Simulation summary

silicon, F(i)–Au(Si) center, charge 0, spin 1, about Cs symmetry, nucleus: Si with 3 Si at 2.33 to 2.34 Å and 1 Au at 2.43 Å, with the most spin, mean of 3 alike
functional: r2SCAN on HSE06 geometries
remark: the ground state is unsure
Voronoi atomic spin population ρ: 0.277 electrons

3C-silicon carbide (F-43m), V(Si)–O(C) center, 3C polytype, charge -1, spin 1/2, about Cs symmetry, nucleus: C with 3 Si at 1.78 to 1.80 Å, 3.31 Å from the atom with the most spin, mean of 2 alike
functional: r2SCAN on HSE06 geometries
Voronoi atomic spin population ρ: 0.079 electrons

m-hafnium oxide, W(i), charge -3, spin 1/2, about C1 symmetry, nucleus: Hf with 7 O at 2.06 to 2.35 Å and 1 W at 2.73 Å, 2.73 Å from the atom with the most spin
functional: DD-PBE0 on HSE06 geometries
remark: this charge is never the stable one
Voronoi atomic spin population ρ: 0.034 electrons